1. 3C-carborundum (F-43m, cubic), Sc dopant on a C site (ScC), charge state +3, Sc relaxed off-center, resembling an interstitial–vacancy pair, free-carrier scattering neglected: r²SCAN + T-matrix and Boltzmann transport (remark: this method missed its lab check on dopants that give free carriers; the defect's scattering is probably a little low; rough, as an atom is too loosely held to be harmonic) critical defect concentration for a 10% drop in κL at room temperature 1.6e+18 cm⁻³, critical defect concentration for a 50% drop in κL at room temperature 2.3e+19 cm⁻³